Rh-Au-Bi compound RhAuBi₄ (space group P4/mmm); r2SCAN+rVV10; reflectivity (450 nm) 62 %; reflectivity (550 nm) 57 %; reflectivity (633 nm) 61 %; reflectivity (650 nm) 60 %
calcium indium neptunium chloride (CaInNpCl₆) (space group P-31c); r2SCAN+rVV10; volume magnetization μ_0M 0.16 T